First-principles data

* LaYInGa [P4mm, #99]: MS1 density of states within about 0.4 eV of the Fermi level 0.591 states/eV per atom
* CsPbBr₃(100) [Cmcm, #63], film 4.5 angstroms in thickness: HISS+SOC electron affinity 3.24 eV
* Li₂Tl [Cmcm, #63], In atom occupying a Tl lattice site, substitution level 1/12: SevenNet-0 (machine-learned potential) substitution energy -0.19 eV
* HfTi3C3N [R3m], Na substituting for Hf, 1 in 4: PET-OMat-S (machine-learned potential) substitution energy 5.02 eV
* Mg₂CdY₃PtCu₂ [Amm2, #38]: DFT-r2SCAN reflectance at 589 nm 59.34 %, refractive index at 589 nm 2.103, extinction coefficient at 589 nm 3.325, refractive index at 193 nm 1.244, extinction coefficient at 193 nm 1.771
* Au₄Ag₃In₂, (001) surface slab, ~8 Å thick, indexed on the ordered crystal's axes, outermost Ag replaced by Sn: DFT-r2SCAN computed band gap 0.00 eV
* BaRh₂Zn(112̄0) [R3m, #160], film 8.7 angstroms in thickness: DFT-HSE06 work function 3.11 eV
* RhPO₅ [C2/c, #15], neutral O vacancy defect (site 2 of 3), cell size N_atoms = 28: vdW-DF-cx density of states within about 0.4 eV of the Fermi level 0.397 states/eV per atom, net spin moment of the cell 0.004 μB, largest spin moment on one atom 0.002 μB
* Cu₂HgGeS₂Te₂(110) [Fmm2, #42], film 8.7 angstroms in thickness: DFT (LDA) (remark: doubtful: the cells may differ in a second way, such as a distortion that only some of them made, so their differences needn't come from the stated change) electron affinity 4.74 eV
* Mg₆RhAg(100) [I4/mmm, #139], film 9.1 angstroms in thickness: r²SCAN+SOC (remark: doubtful: it includes the strain energy of another functional's geometry) surface energy 0.99 J/m²
* Sc₂Ge(001) [P4/nmm, #129], film 7.4 angstroms in thickness: DFT-r2SCAN work function 3.14 eV
* VW₂CN₂ [P6̄m2, #187]: r²SCAN+SOC energy of formation -0.65 eV per atom